Computed values

At the r2SCAN level, an O atom (bonded to 1 In and 3 Zn at 1.93 to 2.36 Å) in amorphous InGaZnO4 (defect-free, quenched sample 8) (remark: such values missed their lab check; a learned potential made the glass) shows a ¹⁷O quadrupole coupling constant (C_Q) of 1.85 MHz and a quadrupolar asymmetry parameter ηQ of 0.76.